Computed values

When CaGeF₆ (#225) is calculated with DFT (LDA) (remark: doubtful: it includes the strain energy of another functional's geometry), the formation enthalpy is -3.2 eV atom⁻¹.
We ran SCAN+rVV10 on cesium hexachloroniobate(V) (CsNbCl₆) (#166) and found that its formation enthalpy is -1.8 eV atom⁻¹.
We ran r²SCAN+D3(BJ)-ATM on BaPdBi₂O₆ (#146) and found that its formation enthalpy is -1.4 eV atom⁻¹.
We ran vdW-DF-cx on HfTi₂Pt₉ (#164) (remark: doubtful: it includes the strain energy of another functional's geometry) and found that its formation enthalpy is -0.9 eV atom⁻¹.
We ran r²SCAN+SOC on Ba₆SSe₃Te₂ (#12) and found that its formation enthalpy is -2.3 eV atom⁻¹.
When K₂TiBr₄Cl₂ (#139) is calculated with DFT (r2SCAN), the formation enthalpy is -1.9 eV atom⁻¹.
We ran TM on Hf₃MoRu₂ (#123) and found that its formation enthalpy is -0.5 eV atom⁻¹.
We ran DFT (r2SCAN) on AuCuIn₂O₄ (#187) and found that its formation enthalpy is -1.2 eV atom⁻¹.
We ran DFT (PBEsol) on MgBeZn₂Se₄ (#160) and found that its formation enthalpy is -0.8 eV atom⁻¹.
We ran PET-OMat-S (machine-learned potential) on Hf2Co3Al (Cmmm) and found that its formation enthalpy is -0.5 eV atom⁻¹.
We ran DFT (r2SCAN) on In4AlAsP4 (R3m) and found that its formation enthalpy is -0.4 eV atom⁻¹.
When Ta5TiCN5 (P3m1) is calculated with SevenNet-0 (machine-learned potential), the formation enthalpy is -1.0 eV atom⁻¹.
We ran hybrid DFT (HSE06) on In₄AsBi₃ (#215) and found that its formation enthalpy is -0.1 eV atom⁻¹.
When LiNaMoSe4 (I-4) is calculated with DFT (PBEsol), the formation enthalpy is -0.5 eV atom⁻¹.
We ran PET-OMat-S (machine-learned potential) on ZnHg₄S₂Te₃ (#160) and found that its formation enthalpy is -0.2 eV atom⁻¹.
We ran rVV10 on Pt3S2Se2Te2 (P3m1) and found that its formation enthalpy is -0.3 eV atom⁻¹.